Computed values

crystal & case & theory & remark & result \\
\hline
a shorted capacitor of wurtzite Al0.67Sc0.33N (0001) between W(110) electrodes & 8 cation planes thick, ordered alloy with zigzag chains of the rarer cation, bcc W strained to fit the film, abrupt single-domain model, with 2/3 N added for each outermost cation at its top interface, at the bottom electrode & LDA on r2SCAN+rVV10 geometries & the same calculation in r2SCAN+rVV10 missed its lab check; an electrode reconstructed; includes any change in the interface's bonding & change in electron Schottky barrier height on polarization reversal (P away from minus toward the electrode) -0.43 eV \\
a shorted capacitor of polar (Pca21) Hf0.5Zr0.5O2 (001) between Si-ended CoSi2(001) electrodes & 8 cation planes thick, ordered alloy, fluorite-type CoSi2 strained to fit the film, abrupt single-domain model, polarization counted from cubic fluorite, with 1/2 F added for each outermost cation at its top interface, at the bottom electrode & PBEsol with a finer k-mesh on r2SCAN+rVV10 geometries & the same calculation in r2SCAN+rVV10 missed its lab check; the electrode is strained by up to 5.1%; an electrode reconstructed; includes any change in the interface's bonding & change in electron Schottky barrier height on polarization reversal (P away from minus toward the electrode) -0.07 eV \\
ferroelectric Pca2_1 Hf$_{0.5}$Zr$_{0.5}$O$_{2}$(001) film sandwiched between W(110) electrodes under short-circuit conditions & 8 cation planes thick, ordered alloy, bcc W strained to fit the film, abrupt single-domain model, polarization counted from cubic fluorite, with Ti in place of the metal of the electrode's first plane at its top interface, at the bottom electrode & r2SCAN+rVV10 & this method missed its lab check; a band edge is near the Fermi level in r2SCAN+rVV10, so carriers may spill into the film; electrons in the film probably pin an interface's barrier; includes any change in the interface's bonding & change in electron Schottky barrier height on polarization reversal (P away from minus toward the electrode) -0.69 eV \\
(001)-oriented polar orthorhombic Hf$_{0.5}$Zr$_{0.5}$O$_{2}$ (space group Pca2_1) between short-circuited titanium-terminated TiN(111) electrodes & 8 cation planes thick, ordered alloy, rock-salt TiN strained to fit the film, abrupt single-domain model, polarization counted from cubic fluorite, with Sc in place of all the outermost cations and 1/2 O removed for each outermost cation at its top interface, at the top electrode & LDA on r2SCAN+rVV10 geometries & the same calculation in r2SCAN+rVV10 missed its lab check; a band edge may be pinned at the Fermi level; electrons in the film probably pin an interface's barrier; includes any change in the interface's bonding & change in electron Schottky barrier height on polarization reversal (P away from minus toward the electrode) 1.42 eV \\
a shorted capacitor of tetragonal (P4mm) KNbO3 (001) between Fe(001) electrodes & 17 cation planes thick, ending in NbO2, bcc Fe strained to fit the film, abrupt single-domain model & RPBE on r2SCAN+rVV10 geometries & the same calculation in r2SCAN+rVV10 missed its lab check; sensitive to the k-mesh; carriers spilled into the film in r2SCAN+rVV10, so barriers and fields reflect a pinned band edge, not the interface; includes any change in the interface's bonding & change in electron Schottky barrier height on polarization reversal (P away from minus toward the electrode) 0.67 eV \\
ferroelectric Pca2_1 Hf$_{0.5}$Zr$_{0.5}$O$_{2}$(001) film sandwiched between Mo(110) electrodes under short-circuit conditions & 8 cation planes thick, ordered alloy, bcc Mo strained to fit the film, abrupt single-domain model, polarization counted from cubic fluorite, with W in place of all the outermost cations and 1 O added for each outermost cation at its top interface, at the bottom electrode & r2SCAN+rVV10 & this method missed its lab check; includes any change in the interface's bonding & change in electron Schottky barrier height on polarization reversal (P away from minus toward the electrode) 0.16 eV; effective interfacial screening length 0.015 Å \\
ferroelectric orthorhombic (Pca2_1) Hf$_{0.5}$Zr$_{0.5}$O$_{2}$(111) sandwiched between short-circuited Ir(111) electrodes & 6 cation planes thick, ordered alloy, fcc Ir strained to fit the film, abrupt single-domain model, polarization counted from cubic fluorite, with 1 O added for each outermost cation at its top interface, at the top electrode & RPBE on r2SCAN+rVV10 geometries & the same calculation in r2SCAN+rVV10 missed its lab check; includes any change in the interface's bonding & change in electron Schottky barrier height on polarization reversal (P away from minus toward the electrode) 0.10 eV \\